When hBN with C on B(1,0) B(1,1) N(0,0) N(1,-1) and O on N(-1,-1) and Be on B(-1,-1) at (−1, −1)% strain is calculated with our DFT code (PBE), the ZPL is 2.895 eV, the total Huang–Rhys factor S is 0.859, the excited-to-ground-state difference in static dipole moment (Δμ) is 5.15 D and the triplet energy relative to the ground state is 2.58 eV.

When OV⁰ in strained 3C-SiC with ε = (+1.5%, −0.5%, 0%) is calculated with VASP (PBE, k-mesh), the ZPL is 0.9716 eV, the total Huang–Rhys factor S is 1.16, the radiative lifetime (τr) is 86.9 ns and the Stark dipole moment along z is -1.19 D.

We ran ΔSCF r2SCAN on the neutral OV center in 3C-SiC with Sn at the cap site under (+1.6, +1.2, −1.2)% strain and found that its ZPL is 1.012 eV.